compound & space group & system & theory & remark & result \\
\hline
(010) Ge$_4$Si$_3$C surface & Cm & 3.8 Å slab & PBEsol & - & electron affinity 4.47 eV \\
Sc$_2$CdO$_4$ & R3m & indium replacing cadmium (InCd) (4-fold site), 1 out of 4 & PBEsol & - & lattice constant a 6.314 Å; lattice constant c 16.20 Å; mean distance from the doped site to its 4 nearest neighbours 2.146 Å; change in volume per atom 0.982 % \\
HfSiC2 & R3m & Ga substituting for Si, under +2.25% of biaxial strain in the (0001) plane (on the ordered crystal's own axes), 1 in 7 & PBE & doubtful & net spin moment of the cell 0.243 μB; largest spin moment on one atom 0.010 μB \\
Ru$_2$TaHfO$_8$ & C2/m & - & SevenNet-0 (machine-learned potential) & - & shear modulus (Hill average) 66.33 GPa; Young's modulus (Hill average) 181.1 GPa; highest zone-centre vibration of the computed cell 694.2 cm⁻¹; Poisson's ratio (Hill average) 0.365; longitudinal speed of sound in a polycrystal 6.190 km/s; transverse speed of sound in a polycrystal 2.850 km/s \\